DFT results

| Crystal | Case | Functional | Remark | Result |
|---|---|---|---|---|
| α-cristobalite SiO2(101) with 4.9 single silanols per nm² | N atom (in C12H34N4Zr; bonded to H, 2 C and Zr) of reacted Zr(NEtMe)4 (turned into C12H34N4Zr (with H2 from the slab, on O)), coverage 0.61 per nm² | HSE06 ΔSCF on r2SCAN+rVV10 geometries | its lab check passed, but had no case like this; other products may be lower | core-level N 1s binding energy (from the vacuum level of the adsorbate-free surface, calibrated to one measured line) 405.79 eV |
| amorphous Si3N4 with 4.3 NH2 and 4.3 NH per nm² | N atom (bonded to 2 C and Zr; one of 2 alike) of intact adsorbed ZrCp(NMe2)3, coverage 0.86 per nm² | r2SCAN ΔSCF on r2SCAN+rVV10 geometries | its lab check passed, but had no case like this; one small patch, and a learned potential made the glass; the surface is metastable, as it has a lower form; partly dissociated, with a bond stretched by over 18%; a bond of the surface opens | core-level N 1s binding energy (from the vacuum level of the adsorbate-free surface, calibrated to one measured line) 402.34 eV; core-level N 1s binding-energy shift (relative to the substrate's own line) 1.32 eV; initial-state part of the N 1s shift (relative to the substrate's own line) 1.31 eV; final-state (screening) part of the N 1s shift (relative to the substrate's own line) 0.01 eV |